DFT results

r²SCAN run on CaCu3B (space group P4mm, No. 99) finished: calculated electronic band gap = 0.00 eV
r²SCAN run on Mo3S3Se2Te (space group P3m1) finished: calculated electronic band gap = 0.00 eV
HSEsol run on Mg2Zn2Se3Te (space group Cm, No. 8) finished: calculated electronic band gap = 2.39 eV
HSE12s run on Pt2CuAu (space group I4/mmm, No. 139) finished: calculated electronic band gap = 0.00 eV
mBEEF run on ScRhAu2 (space group P4/mmm, No. 123) finished: calculated electronic band gap = 0.00 eV
DSH+SOC run on ordered PbS0.4Se0.6 (space group I4/mmm, No. 139), (001) plane strained biaxially by +3%, remaining dimensions unchanged finished: calculated electronic band gap = 0.38 eV
LDA run on ZrCrAu8 (space group P4/m, No. 83), keeping the ZrTiAu8 lattice finished: calculated electronic band gap = 0.00 eV
HSE06 run on HfPtPdAg (space group I-4m2) finished: calculated electronic band gap = 0.00 eV
HSE06 run on ZnIn3AsSe4 (space group P1, No. 1) finished: calculated electronic band gap = 1.67 eV
rMS-RPBEl run on In6AsSb5 (space group Pmm2, No. 25) finished: calculated electronic band gap = 0.00 eV
LDA+SOC run on Sr3N2 (space group P-3m1, No. 164) finished: calculated electronic band gap = 0.00 eV
GW (G0W0@PBE) run on Tl2ZrBr5I (space group I4mm, No. 107) finished: calculated electronic band gap = 3.97 eV
vdW-DF-C09 run on TaRh3Zn2 (space group P4/mmm, No. 123) finished: calculated electronic band gap = 0.00 eV
HISS run on InGa2BAs4 (space group R3m), -2.4% biaxial strain in the (0001) plane, other dimensions held (remark: doubtful) finished: calculated electronic band gap = 0.54 eV
PBEsol run on NbCu5 (space group F-43m, No. 216), P = 6 GPa finished: calculated electronic band gap = 0.00 eV
PBEsol run on V4CrMo3 (space group Fmmm, No. 69) finished: calculated electronic band gap = 0.00 eV
GW (G0W0@HSE06) run on KAuS (space group Pnma, No. 62) finished: calculated electronic band gap = 3.65 eV
B1WC run on Zn4SSe3 (space group Cm), -1.5% biaxial strain in the (001) plane finished: calculated electronic band gap = 2.40 eV
vdW-DF2 run on MoWAl (space group Cmcm) finished: calculated electronic band gap = 0.00 eV
AK13 run on ScCuO2 (space group C2/m, No. 12) finished: calculated electronic band gap = 2.74 eV [measured: ScCuO2 (phase not stated): band gap = 3.5 eV]
MS2 run on Ga3Al2BAs6 (space group P3m1), +0.8% biaxial strain in the (0001) plane finished: calculated electronic band gap = 0.40 eV
HSE06 run on GdGaO3 (space group C2/m, No. 12) finished: calculated electronic band gap = 4.70 eV
HSE06 run on IrCoSi2 (space group Pmn21), on the lattice of IrPdSi2 finished: calculated electronic band gap = 0.00 eV
MS1 run on B2Al2NAs2P (space group P1, No. 1) finished: calculated electronic band gap = 0.50 eV